First-principles data

When aqueous [Cd(C6H5O2)(H2O)4]⁺ (distorted octahedral, singlet, ligand bound by 1 phenolic O and 1 phenolic OH, protonated at coordinated phenolic O; ligand, in any protonation state: catecholate) is calculated with ωB97M-V/SMD//B3LYP-D4 with no outer waters, the Wiberg bond index between Cd and the ligand's phenolic O is 0.19, the Wiberg bond order from Cd to the ligand's phenolic OH is 0.07, the smallest Wiberg bond order among the Cd–OH2 bonds is 0.09 and the maximum cadmium–water bond order (Wiberg) is 0.11.